{"compound": "monoclinic HfO2", "space_group": "P2_1/c, No. 14", "system": "N_O, on O bonded to 3 Hf at 2.08 Å on average, magnetization 1 μB per cell at charge +2 and 0 μB per cell at charge +1, not the lowest-energy form at charge +1", "method": "HISS", "remark": "it has rearranged away from the named sites; one charge is never the lowest (negative U); such values missed their lab check", "Eem^vert (e⁻ capture, initial q = +2) [eV]": 2.47, "vertical absorption energy for exciting an electron from the defect at charge +1 to the conduction band [eV]": 5.63}